At the MACE-MPA-0 (machine-learned potential) level, a germanium dopant on an arsenic site (site 2 of 3) in In6PAs5 (space group No. 146) (substituted fraction x = 1/20) shows a substitution energy of 0.8 eV.
At the DFT-HSE06 level, a palladium dopant on a platinum site in barium platinum tin germanide BaPtSnGe2 (space group No. 107) (substituted fraction x = 1/5) shows a substitution energy of 0.3 eV.
At the vdW-DF3-opt2 level, a carbon dopant on a silicon site in stannite Cu2HgSiTe4 (space group No. 121) (substituted fraction x = 1/4) (remark: doubtful: it includes the strain energy of another functional's geometry) shows a substitution energy of 3.3 eV.
According to DFT-PBEsol, a lead dopant on an antimony site in yttrium palladium antimonide YPd6Sb (space group No. 123) (substituted fraction x = 1/4) has a substitution energy of 0.4 eV.
At the DFT-HSE06 level, a tin dopant on an antimony site (5-fold site) in lanthanum palladium silver antimonide La2Pd4AgSb3 (space group No. 21) (substituted fraction x = 1/9) shows a substitution energy of 0.5 eV.
According to mBEEF, C substituting for N in V3AsN (space group Cmcm) (1 in 6) (remark: doubtful: it includes the strain energy of another functional's geometry) has a substitution energy of 1.1 eV.
At the DFT-r2SCAN level, an oxygen dopant on a fluorine site in manganese titanium fluoride MnTiF6 (space group No. 225) (substituted fraction x = 1/24) shows a substitution energy of 2.0 eV.
According to DFT-HSE06, an antimony dopant on a tin site (site 1 of 4) in Au-Cu-Sn compound Au3CuSn4 (space group No. 164) (substituted fraction x = 1/24) has a substitution energy of 0.2 eV.
According to DFT-PBEsol, a tin dopant on an indium site in yttrium indium sulfide Y4InS2 (space group No. 11) (substituted fraction x = 1/4) has a substitution energy of -0.7 eV.
At the DFT-HSE06 level, an indium dopant on a silicon site in Li2CdSiS4 (space group No. 82) (substituted fraction x = 1/4) (remark: doubtful: it includes the strain energy of another functional's geometry) shows a substitution energy of 2.7 eV.
At the r2SCAN+D3(BJ)-ATM level, a phosphorus dopant on an oxygen site (4-fold site) in lanthanum titanium oxide La4Ti3O12 (space group No. 148) (substituted fraction x = 1/24) (remark: doubtful: it includes the strain energy of another functional's geometry) shows a substitution energy of 7.0 eV.
According to optB88-vdW, a gallium dopant on a zinc site (3-fold site) in Sr-Pd-Zn compound Sr2PdZn5 (space group No. 11) (substituted fraction x = 1/20) (remark: doubtful: it includes the strain energy of another functional's geometry) has a substitution energy of -0.2 eV.
According to DFT-r2SCAN, Si substituting for S in stannite Cu2CdSnS4 (space group I-42m) (1 in 16) has a substitution energy of 2.9 eV.
According to DFT-PBEsol, Cd substituting for Pd in Y2CoPdC (space group P4/mmm) (1 in 6) has a substitution energy of 0.8 eV.
At the GAM level, a tin dopant on a germanium site in GeSiO4 (space group No. 82) (substituted fraction x = 1/5) (remark: doubtful: it includes the strain energy of another functional's geometry) shows a substitution energy of 0.9 eV.
At the DFT-HSE06 level, a gold dopant on a silver site in Zr-Ni-Ag compound ZrNi4Ag (space group No. 216) (substituted fraction x = 1/4) shows a substitution energy of -0.7 eV.
According to DFT-HSE06, a calcium dopant on a copper site in wurtz-stannite Cu2CdSiS4 (substituted fraction x = 1/8) (remark: doubtful: it includes the strain energy of another functional's geometry) has a substitution energy of -0.7 eV.
At the r2SCAN+rVV10 level, a gold dopant on a germanium site in β-Ge3N4 (space group No. 176) (substituted fraction x = 1/18) shows a substitution energy of 7.2 eV.
According to DFT (LDA), a manganese dopant on a palladium site (11-fold site) in palladium silicide Pd2Si (space group No. 157) (substituted fraction x = 1/18) (remark: doubtful: it includes the strain energy of another functional's geometry) has a substitution energy of 1.7 eV.
According to DFT-PBEsol, a tantalum dopant on a vanadium site in tetragonal VIr (substituted fraction x = 1/16) has a substitution energy of -0.2 eV.
At the DFT-HSE06 level, a gold dopant on a silver site in Pt-Ag-Bi compound PtAgBi6 (space group No. 148) (substituted fraction x = 1/4) shows a substitution energy of -0.5 eV.
At the DFT (LDA) level, an antimony dopant on a tellurium site (site 2 of 5) in Pb8Sn2Se5Te5 (space group No. 1) (substituted fraction x = 1/10) (remark: doubtful: it includes the strain energy of another functional's geometry) shows a substitution energy of 1.0 eV.
At the DFT-r2SCAN level, an indium dopant on an aluminum site (site 1 of 3) in Hf-Co-Al compound Hf2CoAl8 (space group No. 65) (substituted fraction x = 1/24) shows a substitution energy of 0.7 eV.
At the r2SCAN+rVV10 level, an antimony dopant on a tellurium site (site 1 of 4) in Mo4S3SeTe4 (space group No. 156) (substituted fraction x = 1/12) shows a substitution energy of 1.0 eV.